r2SCAN+rVV10 predicts that a neutral S vacancy (site 3 of 3) in Mo2S3Se (space group Pmn21) (24-atom cell, from the pure elements) (remark: doubtful: it includes the strain energy of another functional's geometry) has a formation energy of 3.31 eV. PET-OMat-S (machine-learned potential) gives the neutral point defect Sn_S in a sheet of SnS2 (36-atom cell, Sn-rich) a formation energy of 1.73 eV. rev-vdW-DF2 predicts that the neutral point defect V_Hf in cubic perovskite BaHfS3 (40-atom cell, from the pure elements) (remark: doubtful: it includes the strain energy of another functional's geometry) has a formation energy of 8.12 eV. MACE-MPA-0 (machine-learned potential) predicts that the neutral point defect Cu_i in hcp Cu (space group P63/mmc) (36-atom cell, from the pure elements) has a formation energy of 3.44 eV. r2SCAN gives the neutral point defect V_N (next to 6 In) in ordered Sc0.5In0.5N (space group R-3m) (32-atom cell, from the pure elements) (remark: doubtful) a formation energy of 2.08 eV. LDA gives the neutral point defect Ta_W in TaWSSe3 (space group P3m1) (24-atom cell, from the pure elements) (remark: doubtful: it includes the strain energy of another functional's geometry) a formation energy of -0.93 eV. PET-OMat-S (machine-learned potential) gives the neutral point defect Si_Nb in NbSiC2 (space group P63mc) (32-atom cell, from the pure elements) a formation energy of -0.11 eV. PBE predicts that the neutral point defect Sn_Si (4-fold site) in ordered Sn0.25Si0.75O2 (space group Immm) (36-atom cell, from the pure elements) has a formation energy of 3.83 eV. rSCAN gives the neutral point defect V_Al (next to 1 As and 3 Sb) in ordered Al0.5Ga0.5As0.25P0.25Sb0.5 (space group Pm) (32-atom cell, from the pure elements) (remark: doubtful: it includes the strain energy of another functional's geometry) a formation energy of 2.44 eV. PBEsol predicts that the neutral point defect Au_Cu in auricupride (Cu3Au) (32-atom cell, Au-rich) (remark: doubtful) has a formation energy of 0.12 eV. PBE predicts that the neutral point defect V_C (site 4 of 5) in ordered Sn0.2Si0.8C (space group P3m1) (30-atom cell, from the pure elements) has a formation energy of 3.52 eV. PBE gives the neutral point defect C_Si (next to 4 C) in CSi2 (space group P3m1) (24-atom cell, Si-rich) a formation energy of 3.85 eV. LDA gives the neutral point defect Zr_Mo in ZrMoN2 (space group P-6m2) (36-atom cell, from the pure elements) (remark: doubtful: it includes the strain energy of another functional's geometry) a formation energy of -3.04 eV. PBE gives the neutral point defect V_Ga (site 1 of 4) in ordered Ga0.8Al0.2As (space group R3m) (30-atom cell, from the pure elements) a formation energy of 3.23 eV. PET-MAD-S 1.6 (machine-learned potential) gives the neutral point defect S_i in galena (PbS) (32-atom cell, Pb-rich) a formation energy of 3.15 eV. SevenNet-0 (machine-learned potential) predicts that a neutral Ge vacancy in GeSi11 (space group P3m1) (48-atom cell, Si-rich) has a formation energy of 2.36 eV.